crystal; symmetry; case; functional; remark; result
PbCdGeO4; #26; +1.6% biaxial strain in (100), no Poisson relaxation; HSE06; -; "energy difference ΔE with respect to the unstrained lattice 3.854 meV/atom; mean biaxial stress (tension positive) 2.661 GPa"
InCuZnMgS4; #82; sheared by +2.25% between the [001] and [110] axes; LDA; -; "energy difference ΔE with respect to the unstrained lattice 1.309 meV/atom; shear stress τ 0.909 GPa"
Al2PAs; #156; uniaxial [0001] strain of +1.5%; SevenNet-0+D3(BJ) (machine-learned potential); -; "energy difference ΔE with respect to the unstrained lattice 1.679 meV/atom; uniaxial stress σ (positive in tension) 1.709 GPa"
Sn2Pb3S4Se; #160; (0001)-plane biaxial strain: +1.6%; PET-OMAD-S (machine-learned potential); -; "energy difference ΔE with respect to the unstrained lattice 2.329 meV/atom; mean biaxial stress (tension positive) 0.938 GPa"
wurtz-kesterite ZnAg2SiS4; -; uniaxial [001] strain of -1%; r2SCAN+D3(BJ); -; "energy difference ΔE with respect to the unstrained lattice 0.330 meV/atom; uniaxial stress σ (positive in tension) -0.505 GPa"
In4NP3; #160; (0001)-plane biaxial strain: +3%; PET-OMAD-S (machine-learned potential); -; "energy difference ΔE with respect to the unstrained lattice 17.11 meV/atom; mean biaxial stress (tension positive) 3.861 GPa"
Sc2SiGeO7; #8; (001)-plane biaxial strain: -0.75%; r2SCAN; -; "energy difference ΔE with respect to the unstrained lattice 0.861 meV/atom; mean biaxial stress (tension positive) -1.528 GPa"
SiGe9; #119; uniaxial [110] strain of -0.8%; GFN1-xTB (tight binding); -; "energy difference ΔE with respect to the unstrained lattice 0.332 meV/atom; uniaxial stress σ (positive in tension) -0.564 GPa"
wurtzite MgSe; P63mc; +1.5% biaxial strain in the (11-20) plane, other dimensions held; PET-OMat-S (machine-learned potential); -; "energy difference ΔE with respect to the unstrained lattice 3.679 meV/atom; mean biaxial stress (tension positive) 1.419 GPa"
c-boron nitride; -; (111)-plane biaxial strain: +1%; PET-OMAD-S (machine-learned potential); -; "energy difference ΔE with respect to the unstrained lattice 3.446 meV/atom; mean biaxial stress (tension positive) 9.312 GPa"
NiSrTeO6; #149; (0001)-plane biaxial strain: +1.2%; PBEsol; -; "energy difference ΔE with respect to the unstrained lattice 3.071 meV/atom; mean biaxial stress (tension positive) 3.092 GPa"
ZnMgSe2; #166; (10-10)-plane biaxial strain: -2.4%; r2SCAN; -; "energy difference ΔE with respect to the unstrained lattice 10.47 meV/atom; mean biaxial stress (tension positive) -3.713 GPa"
ZnCd3S3Te; #156; (0001)-plane biaxial strain: -3%; Stillinger-Weber (force field); -; "energy difference ΔE with respect to the unstrained lattice 22.23 meV/atom; mean biaxial stress (tension positive) -4.955 GPa"
Zn2Mg2BeTe5; #160; uniaxial [1-100] strain of +1.2%; PBEsol; -; "energy difference ΔE with respect to the unstrained lattice 0.675 meV/atom; uniaxial stress σ (positive in tension) 0.629 GPa"
Al2Ga4N4SbP; #8; (100)-plane biaxial strain: +1.5%; PET-OMat-S (machine-learned potential); -; "energy difference ΔE with respect to the unstrained lattice 5.623 meV/atom; mean biaxial stress (tension positive) 3.733 GPa"
Cd2Pb4Se5Te; #164; +1.5% biaxial strain in (0001), no Poisson relaxation; WC; -; "energy difference ΔE with respect to the unstrained lattice 4.656 meV/atom; mean biaxial stress (tension positive) 1.804 GPa"
KHBr2; #166; -3.6% strain along [1-100], no Poisson relaxation; PBEsol; -; "energy difference ΔE with respect to the unstrained lattice 1.627 meV/atom; uniaxial stress σ (positive in tension) -0.405 GPa"
orthorhombic mercury monoxide; -; (001)-plane biaxial strain: -2%; r2SCAN+D3(BJ); -; "energy difference ΔE with respect to the unstrained lattice 3.498 meV/atom; mean biaxial stress (tension positive) -1.724 GPa"
YScIn2N4; C2/m; -2.4% biaxial strain in the (001) plane; r2SCAN+rVV10; -; "energy difference ΔE with respect to the unstrained lattice 17.53 meV/atom; mean biaxial stress (tension positive) -9.665 GPa"
Ga2In3P2Sb3; #160; uniaxial [0001] strain of -0.5%; HSE06; -; "energy difference ΔE with respect to the unstrained lattice 0.226 meV/atom; uniaxial stress σ (positive in tension) -0.501 GPa"
2H-tungsten(IV) selenide; -; sheared by +3.6% between the [11-20] and [1-100] axes; optB88-vdW; -; "energy difference ΔE with respect to the unstrained lattice 6.148 meV/atom; shear stress τ 2.545 GPa"
Cs2Al2P2S; C2/m; -2% biaxial strain in the (001) plane; r2SCAN; -; "energy difference ΔE with respect to the unstrained lattice 6.200 meV/atom; mean biaxial stress (tension positive) -1.836 GPa"
Mg4CdS4Se; #119; (110)-plane biaxial strain: -3%; optB86b-vdW; -; "energy difference ΔE with respect to the unstrained lattice 7.199 meV/atom; mean biaxial stress (tension positive) -1.623 GPa"
PbSnIn8; #12; (010)-plane biaxial strain: -1.6%; PBEsol; doubtful: the k-mesh, or the interpolation on it, may be too coarse; energy difference ΔE with respect to the unstrained lattice 2.310 meV/atom
MgZnCd2Te4; Cm; +1.5% biaxial strain in the (010) plane; LDA; -; "energy difference ΔE with respect to the unstrained lattice 3.368 meV/atom; mean biaxial stress (tension positive) 1.147 GPa"
niobium diarsenide; #12; (100)-plane biaxial strain: -1.5%; N12; -; "energy difference ΔE with respect to the unstrained lattice 7.766 meV/atom; mean biaxial stress (tension positive) -4.633 GPa"
hexagonal diamond elemental silicon; #194; +3% biaxial strain in (10-10), no Poisson relaxation; PET-OMAD-S (machine-learned potential); -; "energy difference ΔE with respect to the unstrained lattice 22.61 meV/atom; mean biaxial stress (tension positive) 5.747 GPa"
WC-type zirconium monosulfide; #187; (10-10)-plane biaxial strain: +1%; HISS; -; "energy difference ΔE with respect to the unstrained lattice 3.332 meV/atom; mean biaxial stress (tension positive) 3.053 GPa"
CdSiF6; #148; (10-10)-plane biaxial strain: -2%; PBEsol; -; "energy difference ΔE with respect to the unstrained lattice 2.124 meV/atom; mean biaxial stress (tension positive) -1.353 GPa"
CaSr2BaTe4; #10; +1% biaxial strain in (100), no Poisson relaxation; rev-vdW-DF2; -; "energy difference ΔE with respect to the unstrained lattice 1.936 meV/atom; mean biaxial stress (tension positive) 0.810 GPa"
Pb4SSe2Te; #160; +3% biaxial strain in (11-20), no Poisson relaxation; vdW-DF-C09; -; "energy difference ΔE with respect to the unstrained lattice 18.97 meV/atom; mean biaxial stress (tension positive) 2.981 GPa"
ZnBeS2; #115; +3% biaxial strain in (001), no Poisson relaxation; PBEsol; -; "energy difference ΔE with respect to the unstrained lattice 15.63 meV/atom; mean biaxial stress (tension positive) 5.129 GPa"